compound & system & method & remark & result \\
\hline
Si(111), with one H on each top Si atom & etch step (*Si)SiH(OH)2 + HF(g) → *SiH + SiHF(OH)2(g) (HF breaking the last Si-Si back bond), 1.15 nm² cell & RPBE//r2SCAN+rVV10 & r2SCAN+rVV10 missed its lab check on barriers & activation barrier relative to the adsorbed reactants 1.57 eV; transition state energy E$_{TS}$ referenced to the free reactants 1.36 eV; transition-state energy relative to the adsorbed products 2.78 eV \\
amorphous SiO$_{2}$ with 4.1 OH/nm² & reaction O-H* + AlMe2(OiPr) → O-AlMe(OiPr)* + CH4 (first ligand exchange), slab model with a 1.45 nm² lateral cell & ωB97M-V//r2SCAN+rVV10 with a CCSD(T) cluster correction & r2SCAN+rVV10 missed its lab check on barriers; one patch of a glass that a learned potential made; the reference surface relaxed to a lower form & activation barrier relative to the adsorbed state 0.82 eV; relative energy of the transition state (zero = separated reactants) -0.92 eV; barrier for the back reaction of the adsorbed products 1.46 eV \\